formula; space group; functional; theoretical energy band gap [eV]
La2MgMnO6; R-3; B3LYP; 4.43